Calculations on A15 V3Ge (+3% axial strain in the [111] direction) with PET-OMAD-S (machine-learned potential) yield an energy relative to the unstrained cell of 6.182 meV/atom and a uniaxial stress, positive in tension of 5.154 GPa. Calculations on Te (Pm-3m) (+2% biaxial strain in the (001) plane) with LDA (remark: doubtful) yield an energy relative to the unstrained cell of 8.770 meV/atom. With PET-MAD-S 1.6 (machine-learned potential), we obtain for HfO2 (P42/nmc) (-3.6% biaxial strain in the (100) plane) an energy relative to the unstrained cell of 30.90 meV/atom and a mean in-plane stress, positive in tension of -13.33 GPa. Calculations on CuFe7C2 (P4/mmm) (-1.5% biaxial strain in the (001) plane, other dimensions held) with PET-OMat-S (machine-learned potential) yield an energy relative to the unstrained cell of 8.035 meV/atom and a mean in-plane stress, positive in tension of -8.396 GPa. Calculations on RuCoNiSi6 (Imm2, #44) (+4.5% [100]/[001] shear strain) with PET-OMat-S (machine-learned potential) yield an energy relative to the unstrained cell of 3.056 meV/atom and a shear stress of 1.587 GPa. With SevenNet-l3i5 (machine-learned potential), we obtain for Cs2Pt3S2Se2 (Fmm2, #42) (+3% axial strain in the [100] direction) an energy relative to the unstrained cell of 2.404 meV/atom and a uniaxial stress, positive in tension of 0.893 GPa. With PBE, we obtain for kesterite CZTSe (I-4, #82) ((001) biaxial strain, ε∥ = +2%, ε⊥ = 0) an energy relative to the unstrained cell of 6.692 meV/atom and a mean in-plane stress, positive in tension of 2.214 GPa. Calculations on CsSb2Se4 (P-1, #2) (biaxially strained by +3% in the (001) plane) with MACE-MPA-0+D3(BJ) (machine-learned potential) yield an energy relative to the unstrained cell of 4.889 meV/atom and a mean in-plane stress, positive in tension of 0.788 GPa. Calculations on Li2PbSn (P4/mmm) (-1.5% uniaxial strain along [110]) with MACE-MPA-0 (machine-learned potential) yield an energy relative to the unstrained cell of 0.406 meV/atom and a uniaxial stress, positive in tension of -0.406 GPa. Calculations on Ga2AlAs3 (Imm2, #44) (+1.6% axial strain along [010] at fixed cross-section) with PET-OMat-S (machine-learned potential) yield an energy relative to the unstrained cell of 2.218 meV/atom and a uniaxial stress, positive in tension of 1.856 GPa. Calculations on Ce2SnPbO6 (R3, #146) ((0001) biaxial strain, ε∥ = +3%, ε⊥ = 0) with PBEsol yield an energy relative to the unstrained cell of 11.98 meV/atom and a mean in-plane stress, positive in tension of 3.768 GPa. With PBE, we obtain for BaSrHf2O6 (Fm-3m, #225) (biaxially strained by +0.5% in the (111) plane) an energy relative to the unstrained cell of 0.615 meV/atom and a mean in-plane stress, positive in tension of 1.482 GPa. Calculations on indium(III) phosphate (InPO4) (P3_121, #152) (+4.5% [1-100]/[11-20] shear strain) with r²SCAN yield an energy relative to the unstrained cell of 0.670 meV/atom and a shear stress of 0.324 GPa. With CHGNet 0.3.0 (machine-learned potential), we obtain for Ba2Ti2Fe2As4O (I4/mmm) (+3.6% biaxial strain in the (001) plane) an energy relative to the unstrained cell of 12.48 meV/atom and a mean in-plane stress, positive in tension of 2.763 GPa. With PBE+D3(BJ), we obtain for NbMoS4 (P-3m1, #164) (biaxially strained by -1.6% in the (0001) plane) an energy relative to the unstrained cell of 8.119 meV/atom and a mean in-plane stress, positive in tension of -4.389 GPa. With PET-MAD-S 1.6 (machine-learned potential), we obtain for Ag2CuAl2 (Immm, #71) (biaxially strained by -1% in the (001) plane) an energy relative to the unstrained cell of 1.455 meV/atom and a mean in-plane stress, positive in tension of -1.501 GPa.